DFT results

## amorphous SiO2 surface carrying 4.1 × 10¹⁴ OH/cm², band of the N-C stretch of CH3 bonded to N (mixed with the C-C stretch of CH3 bonded to C; 2 modes per cell) at the reacting site after the step O-H* + O-Hf(NEtMe)3* → (O)2Hf(NEtMe)2* + HNEtMe (earlier: Hf(NEtMe)4 binds at O-H and loses NEtMe as HNEtMe), cell area 1.5 nm²
rev-vdW-DF2 results
remark: one small patch, and a learned potential made the glass; the product may have lower forms
average length of the bonds undergoing the stretching vibration: 1.461 Å

## free pair of neutral copper and gallium atoms, putative electronic ground state
scalar-relativistic r2SCAN results
E_HOMO at R = 1.2 Å: -4.37 eV
E_HOMO at R = 1.3 Å: -4.15 eV
E_HOMO at R = 1.4 Å: -4.28 eV
E_HOMO at R = 1.5 Å: -4.37 eV
E_HOMO at R = 1.6 Å: -4.46 eV
E_HOMO at R = 1.8 Å: -4.59 eV

## NH2 adsorbed on Mo(110) with a precoverage of 2.9 (CH3)3CN nm⁻², surface cell area 1.75 nm²
optB88-vdW//rev-vdW-DF2 results
remark: the same calculation in rev-vdW-DF2 missed its lab check on clean surfaces; the clean surface's cell may differ in width
weakening of adsorption relative to the clean surface (positive if weaker): 0.16 eV

## the reaction CH3C(C)CCCH3* → 2 CH3CC* on Ru(10-11)
harmonic transition-state theory on rev-vdW-DF2 results
remark: this method missed its lab check on barriers
log10(kf/s⁻¹) at 200 °C: 5.2
log10(kf/s⁻¹) at 300 °C: 6.7
log10(kf/s⁻¹) at 400 °C: 7.7
log10 of the reverse rate constant in s⁻¹ at 300 °C, per site at unit coverages: 2.2

## wurtzite AlN with Mg on 16.7% of the cation sites and Hf on 16.7% of the cation sites, stress-free, one quasi-random Al32Mg8Hf8N48 cell
HSE06 hybrid DFT results
longitudinal bulk acoustic wave velocity along the c axis, open circuit: 7.68 km s⁻¹

## free pair of neutral selenium and tin atoms, lowest state identified, spin-unrestricted SCF
scalar-relativistic ωB97M-V results
remark: unlike r2SCAN's
2M_S at R = 0.3 Å: 0.00
2M_S at R = 0.5 Å: 2
2M_S at R = 0.6 Å: 0.00

## amorphous InGaZnO4 (cooled at 270 K/ps), Zn atom (bonded to 5 O; 3.71 Å from the defect) at an O vacancy (charge +2; the missing O was bonded to 1 In, 1 Ga and 1 Zn; nearest metals Ga at 1.7 Å, Zn at 2.4 Å, In at 2.9 Å, Zn at 3.1 Å and In at 3.6 Å)
LAK on r2SCAN geometries results
remark: such values missed their lab check; a learned potential made the glass; the structure isn't a minimum in HSE06
QCC C_Q for Zn-67: 7.7 MHz

## amorphous In-Ga-Zn oxide (In:Ga:Zn = 10:1:1), defect-free
HSE06 on r2SCAN geometries results
remark: such values missed their lab check, which had only other elements; a learned potential made the glass
¹¹⁵In C_Q magnitude averaged over sites and over 4 quenched models: 207 MHz
smallest site-averaged ¹¹⁵In C_Q magnitude among 4 quenched models: 201 MHz
¹¹⁵In NMR quadrupolar coupling C_Q (mean absolute value, maximum over 4 melt-quench models): 212 MHz
scatter (1σ) of the mean size of the quadrupole coupling C_Q of ¹¹⁵In (over 4 quenched samples): 4 MHz